First-principles data

## Au2CdBi (P-6m2)
r2SCAN meta-GGA results
formation energy from the elements: -0.1 eV per atom

## monoclinic B₈O (Cm)
r²SCAN+rVV10 results
formation energy from the elements: -0.6 eV per atom

## orthorhombic mercury(II) hydroxide fluoride (P2₁2₁2₁)
r²SCAN+rVV10 results
formation energy from the elements: -1.2 eV per atom

## ThCuIn (F-43m)
DFT (PBEsol) results
formation energy from the elements: -0.3 eV per atom

## orthorhombic Pd₂Se₃ (Pmmn)
vdW-DF3-opt2 results
formation energy from the elements: -0.3 eV per atom

## rhombohedral Pb₄Sb₂Te₂S₅ (R-3m)
r²SCAN+rVV10 results
formation energy from the elements: -0.5 eV per atom

## monoclinic Co₃₆O₃₇ (Cm)
r²SCAN+U results
formation energy from the elements: -1.2 eV per atom

## orthorhombic Al₇Cu₅Gd (Imm2)
r2SCAN meta-GGA results
formation energy from the elements: -0.4 eV per atom

## orthorhombic silicon monoselenide (Cmc2₁)
HSE06 hybrid DFT results
formation energy from the elements: -0.3 eV per atom

## orthorhombic SmNdTe₃ (Pnma)
r²SCAN+rVV10 results
formation energy from the elements: -1.7 eV per atom

## tetragonal HgCs₂GeTe₄ (I-42m)
HSEsol results
formation energy from the elements: -0.6 eV per atom

## rhombohedral ZrCaN₂ (R-3m)
r2SCAN meta-GGA results
formation energy from the elements: -1.8 eV per atom